alpha-Al2O3, Ge-on-Al substitution (Ge_Al), direction-averaged, defect charge +1, carrier-phonon scattering not included / HSE06 (partly with r2SCAN force constants) + T-matrix and Boltzmann transport (remark: the same calculation in r2SCAN missed its lab check on dopants that give free carriers; the defect's scattering is probably a little low) / defect density required to reduce the lattice thermal conductivity by 10% at 300 K: 7.4e+19 per cm³
cubic Mo in No. 229, migration of the Mo vacancy, path: a nearest-neighbour hop / PBEsol (remark: this method missed its lab check) / activation volume for migration (positive when the barrier increases with pressure): -0.1 Å³ / lowest slope of migration energy vs. tensile biaxial strain in the (110) plane among hop orientations: -43 meV/% / strain derivative of the migration barrier for biaxial strain in the (110) plane (tensile positive), maximum over orientations: 46 meV/% / change in migration barrier per unit tensile strain, uniaxial stress along [100]: 1 meV/%
low-density a-InGaZnO4 model with ρ = 5.53 g·cm⁻³, In atom (bonded to 6 O; 3.83 Å from the defect) at interstitial H (charge -1; as H on metal; nearest metals Zn at 1.6 Å, Ga at 2.0 Å, Zn at 3.0 Å, Zn at 3.1 Å and In at 3.2 Å) / r²SCAN (remark: such values missed their lab check, which had only other elements; a learned potential made the glass; usually not the lowest form at this charge) / ¹¹⁵In quadrupole coupling C_Q (eQV_zz/h): -211 MHz / asymmetry parameter of the nuclear quadrupole interaction: 0.84
AlN(0001) with 3/4 ML NH2 and 1/4 ML NH3 on the top-layer Al atoms, bis(dimethylamino)dimethylsilane adsorbed, 1.00 nm² supercell / ωB97M-V//r2SCAN+rVV10 (remark: not checked against measurements; the polar slab has an unscreened field) / molecular ΔE_ads (negative for binding): -0.68 eV